Simulation summary

* cubic trimagnesium dinitride, Co_Mg defect, on 1 of 24 sublattice sites: r2SCAN+rVV10 substitutional energy 2.38 eV
* Au3Cu [Pm-3m], Ta substituting for Cu, 1 in 8: PET-OMAD-S (machine-learned potential) substitutional energy 0.21 eV
* IrGe4 [P3121], Cd substituting for Ge (site 2 of 3), 1 in 24: DFT-PBEsol substitutional energy 0.97 eV
* PdHf2Si2 [P4/mbm, no. 127], Ti_Hf defect, on 1 of 12 sublattice sites: DFT-PBEsol substitutional energy 0.23 eV
* Zn6Sr5 [C2/m, no. 12], Ga_Zn defect (site 3 of 3), on 1 of 18 sublattice sites: MACE-MPA-0 (machine-learned potential) substitutional energy -0.32 eV
* LiNbO3-type zinc metatitanate [R3c, no. 161], Cd_Ti defect, on 1 of 8 sublattice sites: DFT (r2SCAN) substitutional energy 9.93 eV
* AuNi3Sr2Sb4 [C222, no. 21], Si_Sb defect (site 1 of 3), on 1 of 12 sublattice sites: hybrid DFT (HSE06) substitutional energy 0.31 eV
* MgHgZnS3 [C2], Au substituting for Hg, 1 in 5: DFT (r2SCAN) substitutional energy 1.35 eV
* PdMoHf4 [P4/mmm, no. 123], Ta_Hf defect (next to 9 Hf, 1 Mo and 4 Pd), on 1 of 16 sublattice sites: OFR2 (remark: doubtful: it includes the strain energy of another functional's geometry) substitutional energy 0.47 eV
* Cd2SeTe [P3m1], I substituting for Te, 1 in 9: hybrid DFT (HSE06) (remark: doubtful: it includes the strain energy of another functional's geometry) substitutional energy 0.76 eV
* Bi2Te3-type indium sesquitelluride [R-3m, no. 166], Se_Te defect (6-fold site), on 1 of 21 sublattice sites: SG4 (remark: doubtful: it includes the strain energy of another functional's geometry) substitutional energy -0.19 eV
* nickel(II) aluminate [I4_1/amd, no. 141], C_O defect, on 1 of 16 sublattice sites: DFT (r2SCAN) (remark: doubtful: the run may have ended in a false, metastable or unconverged electronic or spin state) substitutional energy 6.96 eV
* Al6Ge5 [R-3c, no. 167], Sn_Al defect, on 1 of 24 sublattice sites: vdW-DF2 (remark: doubtful: it includes the strain energy of another functional's geometry) substitutional energy 1.26 eV
* AgMgCa4 [P4/mmm, no. 123], Li_Ag defect, on 1 of 4 sublattice sites: r2SCAN+rVV10 substitutional energy 0.56 eV
* Ba3Sn2O7 [Cmmm], S substituting for O (site 4 of 4), 1 in 14: r2SCAN+D3(BJ) substitutional energy 1.26 eV
* AlNb4SiC2 [P-6m2, no. 187], In_Si defect, on 1 of 4 sublattice sites: DFT (r2SCAN) substitutional energy 1.12 eV
* La8Ge5Te [I-4, no. 82], Pb_Ge defect (site 1 of 2), on 1 of 10 sublattice sites: DFT (r2SCAN) substitutional energy 0.48 eV
* AsP3 [Cm, no. 8], Sn_As defect, on 1 of 12 sublattice sites: HSE06+D3(BJ) substitutional energy 0.25 eV
* lanthanum orthoniobate [I4_1/a, no. 88], As_Nb defect, on 1 of 10 sublattice sites: DFT (r2SCAN) substitutional energy 4.98 eV
* Ba4PI5 [P-1, no. 2], Se_I defect (site 3 of 3), on 1 of 15 sublattice sites: r2SCAN+D3(BJ) (remark: doubtful: it includes the strain energy of another functional's geometry) substitutional energy 1.34 eV
* InSbSe, Te_Sb defect (site 2 of 2) in a sheet, on 1 of 12 sublattice sites: DFT (LDA) (remark: doubtful: it includes the strain energy of another functional's geometry) substitutional energy 0.53 eV
* MoWTi2Se8 [Imm2, no. 44], Pb_Ti defect, on 1 of 4 sublattice sites: DFT (LDA) (remark: doubtful: it includes the strain energy of another functional's geometry) substitutional energy 4.37 eV
* Co2FeScSb2 [Pmn2_1, no. 31], Pt_Fe defect, on 1 of 4 sublattice sites: MACE-MPA-0 (machine-learned potential) substitutional energy -0.28 eV
* InCu2SeS2 [Cc, no. 9], As_Se defect, on 1 of 6 sublattice sites: DFT (r2SCAN) substitutional energy 1.08 eV
* TaNbMoP3 [P3m1], N substituting for P (next to 3 Nb and 3 Ta), 1 in 12: LAK (remark: doubtful: it includes the strain energy of another functional's geometry) substitutional energy 1.14 eV
* MnZnSiO5 [P-1, no. 2], Fe_Mn defect (site 1 of 2), on 1 of 4 sublattice sites: hybrid DFT (HSE06) (remark: not the ground state; doubtful: it includes the strain energy of another functional's geometry) substitutional energy 1.33 eV
* TiMg2SiN4 [Pmn2_1, no. 31], As_N defect (site 1 of 3), on 1 of 16 sublattice sites: MACE-MPA-0 (machine-learned potential) substitutional energy 3.88 eV
* MgPtPd2 [P4/mmm], Au substituting for Pd, 1 in 16: DFT-PBEsol substitutional energy -0.03 eV
* La8SnBi4Te3 [R-3m], Sb substituting for Bi (site 1 of 2), 1 in 8: r2SCAN+SOC (remark: doubtful: it includes the strain energy of another functional's geometry) substitutional energy -0.48 eV
* TiZr2TaSe8 [C2/m], Br substituting for Se (site 1 of 4), 1 in 16: SevenNet-0 (machine-learned potential) (remark: doubtful: it includes the strain energy of another functional's geometry) substitutional energy -0.33 eV
* In3Hf10Sb3 [P-62m, no. 189], Sn_In defect, on 1 of 6 sublattice sites: hybrid DFT (HSE06) substitutional energy -0.52 eV
* NiVNb [Amm2, no. 38], Ta_V defect (site 1 of 3), on 1 of 12 sublattice sites: DFT (r2SCAN) substitutional energy 0.68 eV